We ran r2SCAN ΔSCF on r2SCAN+rVV10 geometries on a C atom (in CH3O3S; bonded to 3 H and S) of reacted MeSO3H (split into CH3O3S (on Hf) and H (on O)) on hydroxylated monoclinic HfO2(-111), with 2.3 terminal OH and 2.3 bridging OH per nm² (coverage 0.76 per nm²) (remark: its lab check passed, but had no case like this; other products may be lower) and found that its core-level C 1s binding energy (from the vacuum level of the adsorbate-free surface, calibrated to one measured line) is 290.69 eV. When the reaction MoO2Cl2 → MoO2Cl* + Cl* on amorphous InGaZnO4 with 6.9 OH per nm² (1.16 nm² cell, gas at 10 Pa) is calculated with transition-state theory on ωB97M-V//r2SCAN+rVV10 (remark: r2SCAN+rVV10 missed its lab check on sticking probabilities; no saddle was found; one patch of a glass that a learned potential made; the adsorbed molecule has a nearly broken bond; the product can fall back, so it assumes a further step that takes 1 s; the slab has a lower form), the log10 of the net rate per site in s⁻¹, ignoring competing reactions (150 °C) is 4.3, the log10 of the net rate per site in s⁻¹, ignoring competing reactions (250 °C) is 4.2, the log10 of the net rate per site in s⁻¹, ignoring competing reactions (350 °C) is 4.0 and the log10 of the net rate per site in s⁻¹, ignoring competing reactions (450 °C) is 2.1.